Simulation summary

lone aluminum adatom at a B step on Al(111) whose edge has magnesium in every second site | r2SCAN+rVV10 (remark: this method missed its lab check on barriers; the added element's arrangement is assumed) | E<sub>d</sub> on the upper terrace (hop mechanism): 0.081 eV | energy barrier for hops parallel to the step, at its lower edge: 0.542 eV | descent saddle-point energy for the hop mechanism, relative to the upper-edge adsorption site: 0.788 eV | step-edge (Ehrlich–Schwoebel) barrier for interlayer hopping, descent saddle minus terrace saddle: 0.747 eV | push-out barrier for step descent, from the upper edge: 0.026 eV | Ehrlich–Schwöbel barrier via atomic exchange (saddle-point energy at the step minus that on the terrace): -0.015 eV